DFT results

## KNa2BN2 [I4/mmm]
HSE06 results
calculated lowest direct bandgap: 3.57 eV

## tetragonal BaMgPt [P4/nmm]
r²SCAN results
mass density: 7.26 g/cm3
energy relative to the most stable decomposition products: -20 meV per atom
E_coh per atom: 3.90 eV per atom
electronic density of states at the Fermi level N(EF): 0.28 per eV per atom

## rhombohedral SrYAsS [R3m]
HSE06 results
calculated lowest direct bandgap: 1.77 eV

## Mo2MnB4 [Immm], no spin
r²SCAN results
cell volume per atom: 9.1 Å³ per atom

## antiperovskite Ba₃SnO [Pm-3m], (110)-oriented surface
r2SCAN+rVV10 results
surface energy per unit area: 0.65 J m⁻²

## Cs4LiSiO4 [P-1], (1-10) surface
PBE results
electron work function: 1.81 eV

## monoclinic Cu₂ZnSiO₄ [C2/c]
r²SCAN results
cell volume per atom: 10.2 Å³ per atom

## hexagonal actinium nitride (AcN) [P6₃mc], (21-30)-oriented surface
r2SCAN+rVV10 results
surface energy per unit area: 0.90 J m⁻²

## monoclinic LaGaBr₄Cl₂ [P2]
HSE06 results
cell volume per atom: 36.9 Å³ per atom

## monoclinic AsTeI [P2₁/m]
r2SCAN+D4 results
net magnetization: 0.00 μB/atom

## AlB2N3 [P-62m]
r2SCAN+D4 results
mass density: 2.11 g/cm3
energy relative to the most stable decomposition products: 351 meV per atom

## Rh2SnSbP2 [P21]
r²SCAN results
net magnetization: 0.00 μB/atom